Ti4CrCN4 (C2/m) by PBEsol+DMFT (remark: not the ground state) → largest long-lived d-shell local moment in the paramagnetic state 2.222 μB, maximum instantaneous local moment of a d shell 2.631 μB
NiScSi3 (Cmmm) by vdW-DF-cx (remark: doubtful: it includes the strain energy of another functional's geometry) → formation energy from the elements -0.7 eV/atom
HfPd8Al2 (Immm), (001) surface, 12.2 Å film by HISS (remark: doubtful: it includes the strain energy of another functional's geometry) → γ_surf 1.5 J m⁻²
AlNiCoFe (F-43m), neutral Ni_Fe defect, pure-element reservoirs, 32-atom supercell by MS1 (remark: doubtful: it includes the strain energy of another functional's geometry) → formation energy E_f 0.2 eV
(100) BiSrLi surface (Pnma), 8.1 Å thin film by HSEsol → electron affinity 3.2 eV
D019 TiCo3 (P63/mmc) by GGA-PBEsol → lattice parameter a 5.044 angstrom, c-axis lattice parameter 4.079 angstrom, calculated density 8.303 g/cm3, average nearest-neighbor distance ⟨dNN⟩ 2.470 angstrom, min. internuclear distance 2.452 angstrom
Sr4CaO5 (I4/m) by MACE-MPA-0+D3(BJ) (machine-learned potential) (remark: without LO-TO splitting) → maximum zone-center phonon frequency (no LO-TO splitting) 367 cm⁻¹
In2Al3PAs4 (P1), Si substituting for P, 1 in 4 by HSE (remark: doubtful: it includes the strain energy of another functional's geometry) → energy of substitution 2.6 eV
CaScSb (I4/mmm) by SevenNet-0 (machine-learned potential) → elastic stiffness constant C44 17.95 GPa, Poisson's ratio (Hill) 0.336, vL (polycrystal) 4.006 km/s, S-wave velocity of the polycrystalline material 1.993 km/s, Debye temperature (elastic) 221.3 K
(100) CuRbO2 surface (Cmcm), 9.7 Å thin film by HSE → average nearest-neighbor distance ⟨dNN⟩ 2.042 angstrom, height difference between the highest and lowest nuclei in the film 7.391 angstrom, min. internuclear distance 1.808 angstrom
Al2ZnSc3 (P4/mmm), Ga_Zn defect, 1 out of 4 by r²SCAN → density of states within about 0.4 eV of the Fermi energy 0.499 states/eV per atom
Au2Y3Ge4 (C2/m) by LDA → density of states within about 0.2 eV of the Fermi energy 0.403 states/eV per atom
Al2NiPt (Fm-3m) by HSE (remark: doubtful: it includes the strain energy of another functional's geometry) → formation energy from the elements -0.9 eV/atom
Fe3Al (P63/mmc), (0001) surface, 10.3 Å film by HSE (remark: doubtful: it includes the strain energy of another functional's geometry) → γ_surf 1.9 J m⁻²
CuH3NCl (I2_13), neutral N_Cl defect, pure-element reservoirs, 48-atom supercell by LDA (remark: doubtful: it includes the strain energy of another functional's geometry) → formation energy E_f 5.5 eV
Mo2CoNi2Si4 (Imm2) by optB88-vdW → calculated electronic band gap 0.0 eV
O1-nickel dioxide, Hf_Ni defect, 1 out of 9 by PBEsol+DMFT → largest long-lived d-shell local moment in the paramagnetic state 0.036 μB, maximum instantaneous local moment of a d shell 1.198 μB
(110) AlAg2Ti surface (P4/mmm), 8.4 Å thin film by r²SCAN → net magnetization 0.4 μB/atom
(001) NiPd2 surface (Immm), 12.2 Å thin film by GGA-PBEsol → net magnetization 0.5 μB/atom
L12 Pd3Fe, Ag_Fe defect, 1 out of 8 by GGA-PBEsol (remark: doubtful) → M_tot per cell 29.66 μB
ZnCuBa2 (P6_3/mmc) by HSE → density of states within about 0.4 eV of the Fermi energy 0.709 states/eV per atom
(110) CoRuMnSi surface (F-43m), 4.0 Å thin film by GGA-PBEsol → γ_surf 2.4 J m⁻²
Al7Cr (Fm-3m), neutral He_i defect, supercell of 32 atoms by GGA-PBEsol → maximum displacement of a host atom from its unrelaxed position 1.118 angstrom
ZnIrMg6 (I4/mmm), Sn_Zn defect, 1 out of 9 by rMS-RPBEl → density of states within about 0.4 eV of the Fermi energy 0.319 states/eV per atom
ZrHf5C3N3 (Amm2), S_N defect (next to 5 Hf and 1 Zr), dopant: S, 16.7% by HSE → density of states within about 0.4 eV of the Fermi energy 0.184 states/eV per atom
Hg4Au3AgSe4 (P-1) by SOGGA (remark: doubtful: the gap is so narrow that the bands may be inverted) → electron band mass 0.15 m0
(110) ZnPt2Sc surface (P4/mmm), 9.3 Å thin film by HSEsol → calculated electronic band gap 0.0 eV
BiSF, O_S defect in a sheet, dopant: O, 25% by LAK (remark: doubtful) → electron affinity 5.1 eV
(11-20) La3GeS2 surface (P-3m1), 10.6 Å thin film by r²SCAN → density of states within about 0.2 eV of the Fermi energy 0.364 states/eV per atom
Ta2Nb4As3P3 (Imm2) by mBEEF → density of states within about 0.4 eV of the Fermi energy 0.229 states/eV per atom
scandium(III) selenide (Sc2Se3) (R-3m), 2D sheet, 1L by rVV10 → electron affinity 5.0 eV
CaHfCu4Al2 (P-6m2), W substituting for Hf, 1 in 4 by PET-OMat-S (machine-learned potential) → energy of substitution 2.1 eV